Simulation summary

La-Ir-Pt-Ga compound LaIrPtGa2 (Cmme), Au replacing Pt, site fraction 1/6
functional: r2SCAN meta-GGA
density of states within about 0.4 eV of the Fermi energy: 0.480 states/eV per atom

TaPtSSe3 (P3m1), As replacing Se (site 3 of 3), site fraction 1/12
functional: rev-vdW-DF2
density of states within about 0.4 eV of the Fermi energy: 0.488 states/eV per atom

Sn2S3Te (P3m1), neutral S vacancy (site 5 of 6), 48-atom simulation cell
functional: rVV10
density of states within about 0.4 eV of the Fermi energy: 0.335 states/eV per atom

Pd2Te2SeS, Br replacing Se in a sheet, site fraction 1/4
functional: HSE06+D3(BJ)
density of states within about 0.4 eV of the Fermi energy: 0.310 states/eV per atom

HfTiV2Ge2 (I4mm), Ta substituting for V, 1 in 10
functional: r2SCAN meta-GGA
density of states within about 0.4 eV of the Fermi energy: 0.546 states/eV per atom

zirconium iron arsenide Zr6FeAs2 (P-62m)
functional: DFT (PBEsol)
density of states within about 0.4 eV of the Fermi energy: 0.890 states/eV per atom

La2Cu2GeSn (P-6m2), Ga replacing Ge, site fraction 1/4
functional: DFT (PBEsol)
density of states within about 0.4 eV of the Fermi energy: 0.575 states/eV per atom

scandium rhodium silicide ScRh2Si2 (I4/mmm), Pt replacing Rh, site fraction 1/10
functional: r2SCAN meta-GGA
density of states within about 0.4 eV of the Fermi energy: 0.414 states/eV per atom